Simulation summary

Calculations on V_O with added F near the a-SiO<sub>2</sub>/a-InGaZnO<sub>4</sub> interface (model 2) (3.4 angstroms inside the InGaZnO<sub>4</sub> (amorphous) from interface 2) with r2SCAN meta-GGA (remark: one site in one model; not checked against measurements) yield a binding energy versus interstitial F 7.0 Å into amorphous InGaZnO<sub>4</sub>, positive if bound, n-type limit with E<sub>F</sub> at the a-InGaZnO<sub>4</sub> CBM of 2.20 eV.